Simulation summary

Compound & Symmetry & System & Functional & Result \\
\hline
Zr$_{3}$Ti$_{3}$GaSb$_{2}$ & P-62m, No. 189 & neutral interstitial Sb (Sb$_\text{i}$), supercell of 27 atoms & DFT (r2SCAN) & density of states within about 0.4 eV of the Fermi energy 0.642 states/eV per atom \\
Ru$_{3}$Co$_{5}$Si$_{8}$ & R3, No. 146 & neutral antisite Ru on the Co sublattice (RuCo) (next to 7 Si), supercell of 32 atoms & r2SCAN+rVV10 & density of states within about 0.4 eV of the Fermi energy 0.248 states/eV per atom; spin polarization around the Fermi energy -20.66 %; total spin moment m$_{s}$ of the cell 7.003 μB; largest on-site spin moment 0.975 μB \\